Relaxed structures from a DFT study of the etch step (*Ge)SiHF2 → *GeH + SiF2(g) (SiF2 leaving) on Ge(111), with one H on each top Ge atom

They can include metastable forms, forms that only their symmetry keeps from distorting, and reference structures, such as a clean host or a free molecule. Many lattices were held, and may come from another functional. Learned potentials proposed many of the starting structures, and made any amorphous part.

A slab (2 F, 54 Ge, 18 H and 1 Si atoms), relaxed in r2SCAN+rVV10 with the first 27 atoms held:
75
Lattice="11.9997 0 0 -5.9999 10.3921 0 0 0 25" pbc="T T F"
H 0 0 6
H 4 0 6
H 8 0 6
H -2 3.464 6
H 2 3.464 6
H 6 3.464 6
H -4 6.928 6
H 0 6.928 6
H 4 6.928 6
Ge 0 0 7.541
Ge 4 0 7.541
Ge 8 0 7.541
Ge -2 3.464 7.541
Ge 2 3.464 7.541
Ge 6 3.464 7.541
Ge -4 6.928 7.541
Ge 0 6.928 7.541
Ge 4 6.928 7.541
Ge 0 2.309 8.358
Ge 4 2.309 8.358
Ge 8 2.309 8.358
Ge -2 5.773 8.358
Ge 2 5.773 8.358
Ge 6 5.773 8.358
Ge -4 9.237 8.358
Ge 0 9.237 8.358
Ge 4 9.237 8.358
Ge -0.001 2.307 10.797
Ge 3.999 2.305 10.797
Ge 7.999 2.307 10.796
Ge -1.999 5.771 10.796
Ge 1.998 5.772 10.797
Ge 5.999 5.772 10.796
Ge -4 9.235 10.796
Ge 0 9.235 10.795
Ge 3.997 9.235 10.796
Ge 1.999 1.151 11.618
Ge 6.001 1.151 11.617
Ge 10 1.151 11.619
Ge 0.001 4.615 11.62
Ge 4 4.615 11.611
Ge 8.001 4.617 11.615
Ge -1.999 8.08 11.616
Ge 2 8.079 11.618
Ge 6 8.081 11.612
Ge 6.005 1.148 14.059
Ge 2.001 1.151 14.061
Ge 10.001 1.151 14.063
Ge 0.003 4.616 14.064
Ge 3.999 4.609 14.055
Ge 8.004 4.616 14.057
Ge -1.992 8.08 14.058
Ge 2 8.081 14.064
Ge 6.006 8.086 14.057
Ge -1.996 3.46 14.846
Ge 2.001 3.457 14.849
Ge 6.006 3.458 14.84
Ge -3.992 6.924 14.841
Ge 4.007 6.922 14.843
Ge -1.996 10.389 14.843
Ge 0.002 0 14.852
Ge 0.003 6.922 14.855
Ge 2.005 10.388 14.852
H 2.011 3.45 16.398
H 6.014 3.453 16.391
H 10 3.461 16.396
H -3.985 6.917 16.392
H -0.009 6.92 16.403
H -5.993 10.387 16.401
H -1.988 10.387 16.392
H 2.006 10.387 16.401
Si 4.021 6.877 17.211
F 2.65 6.244 17.726
H 5.125 6.113 17.832
F 4.082 8.362 17.789

A slab (2 F, 54 Ge, 18 H and 1 Si atoms), relaxed in r2SCAN+rVV10 with the first 27 atoms held:
75
Lattice="11.9997 0 0 -5.9999 10.3921 0 0 0 25" pbc="T T F"
H 0 0 6
H 4 0 6
H 8 0 6
H -2 3.464 6
H 2 3.464 6
H 6 3.464 6
H -4 6.928 6
H 0 6.928 6
H 4 6.928 6
Ge 0 0 7.541
Ge 4 0 7.541
Ge 8 0 7.541
Ge -2 3.464 7.541
Ge 2 3.464 7.541
Ge 6 3.464 7.541
Ge -4 6.928 7.541
Ge 0 6.928 7.541
Ge 4 6.928 7.541
Ge 0 2.309 8.358
Ge 4 2.309 8.358
Ge 8 2.309 8.358
Ge -2 5.773 8.358
Ge 2 5.773 8.358
Ge 6 5.773 8.358
Ge -4 9.237 8.358
Ge 0 9.237 8.358
Ge 4 9.237 8.358
Ge -0.002 2.315 10.795
Ge 3.998 2.316 10.8
Ge 8 2.316 10.795
Ge -2.002 5.779 10.796
Ge 2 5.774 10.801
Ge 5.999 5.773 10.804
Ge -4 9.242 10.793
Ge -0.005 9.245 10.787
Ge 4.001 9.244 10.797
Ge 1.999 1.158 11.61
Ge 6.001 1.159 11.606
Ge 10 1.161 11.615
Ge -0.002 4.623 11.615
Ge 4 4.623 11.644
Ge 8.002 4.623 11.625
Ge -1.998 8.088 11.609
Ge 1.995 8.089 11.598
Ge 6.003 8.085 11.615
Ge 2.004 1.159 14.049
Ge 5.998 1.162 14.044
Ge -1.999 8.091 14.049
Ge 1.975 8.103 14.037
Ge 10 1.162 14.058
Ge 0 4.619 14.057
Ge 4 4.598 14.107
Ge 7.999 4.623 14.072
Ge 6.026 8.095 14.063
Ge 0.004 0.011 14.843
Ge 4.004 0.006 14.838
Ge 7.997 0.012 14.837
Ge -0.004 6.927 14.84
Ge 3.992 6.95 14.761
Ge -1.997 3.468 14.85
Ge 1.983 3.454 14.865
Ge 6.016 3.453 14.872
Ge -3.98 6.931 14.857
H 0.013 0.011 16.393
H 4.01 0.009 16.388
H 1.945 3.407 16.407
H 6.035 3.382 16.412
H -1.988 3.462 16.4
H 0.009 6.938 16.39
H -3.933 6.966 16.399
H 3.958 7.05 16.377
H 1.993 10.387 16.386
F 5.933 5.879 17.455
F 3.697 4.859 17.661
Si 4.455 6.247 18.013
